Calculated properties

gaseous Ir(MeCp)(CO) (name: carbonyl(methylcyclopentadienyl)iridium) was studied in G0W0@ωB97X-D3(BJ)//ωB97X-D3(BJ) (remark: not checked against measurements; a ground state's spin is unsure), where its ionisation energy of occupied level 25, counted from the highest, degenerate levels grouped equals 18.5 eV, its ionisation energy of occupied level 26, counted from the highest, degenerate levels grouped equals 21.9 eV, its ionisation energy of occupied level 27, counted from the highest, degenerate levels grouped equals 23.0 eV, its ionisation energy of occupied level 28, counted from the highest, degenerate levels grouped equals 24.3 eV, its ionisation energy of occupied level 29, counted from the highest, degenerate levels grouped equals 27.6 eV and its ionisation energy of occupied level 30, counted from the highest, degenerate levels grouped equals 33.7 eV. Within G0W0@ωB97X-D3(BJ)//ωB97X-D3(BJ), gaseous Co(NMe2)2 (name: bis(dimethylamido)cobalt) (remark: not checked against measurements) is found to have an ionisation energy of occupied level 25, counted from the highest, degenerate levels grouped of 15.8 eV, an ionisation energy of occupied level 26, counted from the highest, degenerate levels grouped of 19.7 eV, an ionisation energy of occupied level 27, counted from the highest, degenerate levels grouped of 22.5 eV and an ionisation energy of occupied level 28, counted from the highest, degenerate levels grouped of 26.9 eV.